compound	case	theory	remark	result
reduced-density amorphous InGaZnO4 (ρ = 5.24 g cm⁻³)	O atom (neighbours Ga at 1.89 Å (which has 4 O), Zn at 1.94 Å (4 O), In at 2.17 Å (5 O), Zn at 2.21 Å (4 O)), defect-free, melt-quenched sample 1, broadened by 1 eV, energy scale aligned to the experimental peak of ZnO	r²SCAN with a full core hole	such values missed their lab check; a learned potential made the glass	O K-edge absorption onset at a cross section of 0.25 Mb 532.48 eV; centre of gravity of the oxygen K-edge X-ray absorption spectrum over 528–548 eV 538.13 eV; position of the only O K-edge absorption peak 536.3 eV
the gas-phase dissociative ionization e⁻ + HfCl4(AsH3) → HfCl4⁺ + AsH3 + 2 e⁻	-	r²SCAN-D4//ωB97X-D3(BJ)	not checked against measurements	thermodynamic threshold energy at 0 K 11.45 eV